Compound	Symmetry	Functional	Electron DOS effective mass [mₑ]	Conduction band effective density of states Nc at 300 K [cm^-3]	Energy of the next same-spin conduction band above the lowest conduction band [eV]	Absolute energy difference between the majority- and minority-spin conduction band edges [eV]	mh* [mₑ]	m*_DOS,h [mₑ]
monoclinic SrFeF4	C2/c	r2SCAN+U	0.91	2.2e+19	0.13	0.03	43	20